DFT results

## Cd2Si2As3P (space group C2)
DFT-HSE06 results
remark: doubtful: it includes the strain energy of another functional's geometry
mixing energy relative to CdSiP<sub>2</sub> and CdSiAs<sub>2</sub> in the I-42d structure: 3.207 meV/atom